[r2SCAN] amorphous phase of InGaZnO₄ (270 K/ps quench), O atom (bonded to 1 In and 2 Ga; to 1 In, 2 Ga and 1 Zn without the defect; 2.82 Å from the defect) at an O vacancy holding two H (charge 0; as two H on metals; the missing O was bonded to 1 In, 1 Ga and 2 Zn; nearest metals Ga at 1.9 Å, Zn at 2.1 Å, Zn at 3.1 Å, In at 3.3 Å and In at 3.4 Å) (remark: such values missed their lab check; a learned potential made the glass; includes a lasting rearrangement of the glass): C_Q(¹⁷O) = 4.27 MHz, EFG asymmetry parameter η = 0.71